Computed values

Task: estimate the r²SCAN+rVV10 result for Si3N4(0001) (P63/m) with an AlP(111)A (F-43m) overlayer.
Answer: ideal work of separation 2.93 J m⁻², shortest interfacial contact distance 1.83 Å and dipole-induced potential shift at the interface -1.44 eV

Task: estimate the r²SCAN+rVV10 result for Cu2CdGeTe4(001) (I-42m) with an Ag(100) (Fm-3m) overlayer (remark: this method failed a lab check: work of separation).
Answer: ideal work of separation 1.02 J m⁻²

Task: estimate the r²SCAN+rVV10 result for Im-3m Na(100) on Fm-3m SrO(100) (remark: this method failed a lab check: work of separation).
Answer: ideal work of separation 0.379 J m⁻²

Q: What does r²SCAN+rVV10 give for MnSb(10-10) (P63/mmc) with an Al(110) (Fm-3m) overlayer, coincidence cell 2?
A: The ideal work of separation is 1.47 J m⁻², the shortest interfacial contact distance is 2.69 Å and the contact potential difference V_CPD is -0.378 eV.

Task: estimate the r²SCAN+rVV10 result for Fm-3m NaF(100) on Pnma Sr3SiO(010).
Answer: ideal work of separation 0.635 J m⁻², shortest interfacial contact distance 2.31 Å and dipole-induced potential shift at the interface -0.520 eV

Q: What does r²SCAN+rVV10 give for P-3m1 Mg3Sb2(0001) on P-3m1 CaMg2N2(0001)?
A: The ideal work of separation is 1.05 J m⁻², the shortest interfacial contact distance is 2.13 Å and the dipole-induced potential shift at the interface is 0.953 eV.

Task: estimate the r²SCAN+rVV10 result for Cd(0001)/Mo2C(111) (ζ-Fe2N type).
Answer: ideal work of separation 2.29 J m⁻², work of adhesion (limited to the metal's work of cohesion) 0.919 J m⁻², equilibrium wetting angle θ_eq 0 ° and vertical distance across the interface 1.54 Å

Q: What does r²SCAN+rVV10 give for Im-3m K(110) on Pnma NiSi(001)?
A: The ideal work of separation is 1.15 J m⁻², the shortest interfacial contact distance is 2.98 Å and the contact potential difference V_CPD is -2.17 eV.

Q: What does r²SCAN+rVV10 give for Fm-3m LaSe(100) on Fm-3m ThP(100)?
A: The ideal work of separation is 1.89 J m⁻², the shortest interfacial contact distance is 2.92 Å and the contact potential difference V_CPD is -0.458 eV.

Task: estimate the r²SCAN+rVV10 result for Fm-3m CsF(100) on Fd-3m ZnRh2O4(100).
Answer: ideal work of separation 1.04 J m⁻², shortest interfacial contact distance 2.04 Å and dipole-induced potential shift at the interface -1.45 eV

Task: estimate the r²SCAN+rVV10 result for B6O(0001) (R-3m) with a NdAlO3(0001) (R-3c) overlayer.
Answer: ideal work of separation 3.24 J m⁻², shortest interfacial contact distance 1.40 Å and dipole-induced potential shift at the interface -0.968 eV

Task: estimate the r²SCAN+rVV10 result for AlN(10-10) (P63mc) with a PrH2(111) (Fm-3m) overlayer (remark: this method failed a lab check: work of separation).
Answer: ideal work of separation 1.53 J m⁻²

Task: estimate the r²SCAN+rVV10 result for HfN(100) (Fm-3m) with an Os(0001) (P63/mmc) overlayer.
Answer: ideal work of separation 3.63 J m⁻², shortest interfacial contact distance 2.77 Å and contact potential difference V_CPD 3.35 eV

Task: estimate the r²SCAN+rVV10 result for P-3m1 MgCl2(0001) on R-3 ScCl3(0001).
Answer: ideal work of separation 0.187 J m⁻², shortest interfacial contact distance 3.65 Å and dipole-induced potential shift at the interface 0.00497 eV

Task: estimate the r²SCAN+rVV10 result for Ta2O5(110) (C2/c) with a CdF2(111) (Fm-3m) overlayer, coincidence cell 2.
Answer: ideal work of separation 0.932 J m⁻², shortest interfacial contact distance 2.10 Å and dipole-induced potential shift at the interface -0.403 eV

Q: What does r²SCAN+rVV10 give for RbHoSe2(10-14) (R-3m) with a K2S(110) (Fm-3m) overlayer?
A: The ideal work of separation is 0.429 J m⁻², the shortest interfacial contact distance is 2.76 Å and the dipole-induced potential shift at the interface is -1.10 eV.

Task: estimate the r²SCAN+rVV10 result for Pmc21 AlInN2(010) [wurtzite (10-10)] on Fm-3m SrSe(100).
Answer: ideal work of separation 0.828 J m⁻², shortest interfacial contact distance 2.60 Å and dipole-induced potential shift at the interface 1.23 eV

Q: What does r²SCAN+rVV10 give for F-43m InSb(110) on F-43m YPtSb(110), fit 2?
A: The ideal work of separation is 1.27 J m⁻², the shortest interfacial contact distance is 2.67 Å and the dipole-induced potential shift at the interface is 0.400 eV.

Task: estimate the r²SCAN+rVV10 result for PbTi3O7(100) (P21/m) with a ZnS(110) (F-43m) overlayer.
Answer: ideal work of separation 0.851 J m⁻², shortest interfacial contact distance 1.89 Å and dipole-induced potential shift at the interface 1.18 eV

Task: estimate the r²SCAN+rVV10 result for GaAs(110) (F-43m) with a SnS(100) (Pnma) overlayer.
Answer: ideal work of separation 0.340 J m⁻², shortest interfacial contact distance 3.28 Å and dipole-induced potential shift at the interface -0.327 eV

Q: What does r²SCAN+rVV10 give for ZrO2(001) (P42/nmc) with a Co(100) (Fm-3m) overlayer (remark: this method failed a lab check: work of separation)?
A: The ideal work of separation is 1.66 J m⁻².

Task: estimate the r²SCAN+rVV10 result for MgGeP2(001) (I-42d) with a NdOCl(001) (P4/nmm) overlayer.
Answer: ideal work of separation 0.542 J m⁻², shortest interfacial contact distance 2.57 Å and dipole-induced potential shift at the interface -0.248 eV

Q: What does r²SCAN+rVV10 give for RbO(013) (Immm) with a LiF(100) (Fm-3m) overlayer, coincidence cell 3?
A: The ideal work of separation is 0.122 J m⁻², the shortest interfacial contact distance is 2.80 Å and the dipole-induced potential shift at the interface is 0.279 eV.

Q: What does r²SCAN+rVV10 give for NaBr(100) (Fm-3m) with a CuAl(11-2) (C2/m) overlayer (remark: this method failed a lab check: work of separation)?
A: The ideal work of separation is 0.411 J m⁻².

Q: What does r²SCAN+rVV10 give for BaTiO3(010) (Amm2) with a CaO(100) (Fm-3m) overlayer?
A: The ideal work of separation is 0.673 J m⁻², the shortest interfacial contact distance is 2.28 Å and the dipole-induced potential shift at the interface is -0.536 eV.

Task: estimate the r²SCAN+rVV10 result for R-3m LiRhO2(0001) on P-3c1 Mg4Nb2O9(0001).
Answer: ideal work of separation 2.04 J m⁻², shortest interfacial contact distance 1.97 Å and dipole-induced potential shift at the interface -1.11 eV

Task: estimate the r²SCAN+rVV10 result for P63/mmc Tm(0001) on P-31m Li2ZrF6(10-11), fit 2 (remark: this method failed a lab check: work of separation).
Answer: ideal work of separation 1.10 J m⁻²

Q: What does r²SCAN+rVV10 give for Nb3Si2(110) (P4/mbm) with a Ca(111) (Fm-3m) overlayer?
A: The ideal work of separation is 2.54 J m⁻², the shortest interfacial contact distance is 2.98 Å and the contact potential difference V_CPD is -1.49 eV.

Task: estimate the r²SCAN+rVV10 result for P42/mnm SnO2(110) on P42/ncm AuBr(001).
Answer: ideal work of separation 0.281 J m⁻², shortest interfacial contact distance 2.90 Å and dipole-induced potential shift at the interface 0.526 eV

Task: estimate the r²SCAN+rVV10 result for TiSe(10-10) (P63/mmc) with an Ir(110) (Fm-3m) overlayer.
Answer: ideal work of separation 3.97 J m⁻², shortest interfacial contact distance 2.44 Å and contact potential difference V_CPD 1.10 eV

Task: estimate the r²SCAN+rVV10 result for Fm-3m NaI(100) on F-43m YNiBi(100).
Answer: ideal work of separation 0.871 J m⁻², shortest interfacial contact distance 2.77 Å and dipole-induced potential shift at the interface -1.33 eV

Task: estimate the r²SCAN+rVV10 result for Fm-3m Au(111) on Pnma CaSnO3(001), fit 2 (remark: this method failed a lab check: work of separation).
Answer: ideal work of separation 1.05 J m⁻²